Calculated properties

trigonal Ti2MnTe6 (#164), neutral vacancy on the tellurium sublattice (site 1 of 3), 36-atom cell, chemical potentials of the pure elements
functional: PET-OMat-S (machine-learned potential)
remark: doubtful: it includes the strain energy of another functional's geometry
formation enthalpy: 1.13 eV